First-principles data

DFT (PBE) gives D022 TaAl3 a DOS within ~0.2 eV of EF of 0.165 states/eV per atom and a mean magnitude of the group velocity on the Fermi surface of 3.444 10⁵ m/s.

r²SCAN+rVV10 gives rhombohedral Ta2BP [#166] a formation energy of -0.72 eV per atom.

mBJ gives the point defect Te_Cl in orthorhombic InCl [#63] (1 out of 12) a computed largest eigenvalue gap in the neighborhood of the Fermi level of 0.928 eV and a computed energy gap between occupied and unoccupied states of 0.000 eV.

MACE-MPA-0 (machine-learned potential) predicts that CuAu-ordered AgInSe2 [#115] has a bulk modulus K of 41 GPa. Measurements on AgInSe2 (chalcopyrite, I-42d) find a bulk modulus of 42 GPa.

r²SCAN+SOC gives the (110) surface of HfTi3 [P4/mmm] (8.5 Å film) a work function of 4.02 eV.

DFT (PBE) gives the point defect Sb_Nb (site 1 of 2) in monoclinic ordered Ta0.25Nb0.75Se2 [#10] (1 out of 6) a DOS within ~0.4 eV of EF of 0.525 states/eV per atom.

HSE06@PBE gives the (11-20) wurtzite SiC surface (hydrogen-terminated film, 6.2 Å thick) a computed energy gap of 4.42 eV. In experiments on bulk SiC (2H, P63mc), the band gap is 3.33 eV (indirect, exciton gap).

AM05 gives hexagonal ordered Mg0.5Zn0.5Se [#186] (remark: without LO-TO splitting) an ω_max(Γ) of 324 cm-1.

PET-OMat-S (machine-learned potential) gives tetragonal HfNbCN [#123] a formation energy of -1.14 eV per atom.

r2SCAN meta-GGA predicts that the (111) cubic Al3Ag surface [#221] (11.6 Å thick film) has a DOS within ~0.2 eV of EF of 0.394 states/eV per atom.

HSE06@PBE predicts that the (10-10) trigonal AlIn5N6 surface [#157] (5.3 Å thick film) has a computed smallest direct gap of 1.182 eV.

DFT (PBEsol) predicts that Se substituting for Br in double perovskite Cs2AgInBr6 [Fm-3m] (8.33% Se) has a M_tot per cell of 1 Bohr magnetons and a highest spin magnetic moment among all atomic sites of 0.354 Bohr magnetons.